* H-terminated Si₀.₅Ge₀.₅(100)-(2×1) (one H per dimer atom), recoil ejection of SiH from the surface, kick 50° from the outward normal at a random open azimuth to the group SiH as a whole, which has 3 Si-Ge bonds to the surface and whose Si lies 1.47 Å below the highest atom, 1.22 nm² cell at 0 K: DFT-r2SCAN mean length of its Si-Ge bonds to the surface (before the kick) 2.40 Å, Si-H bond length within the group (before the kick) 1.49 Å, total Bader charge of the group (before the kick) 0.30 e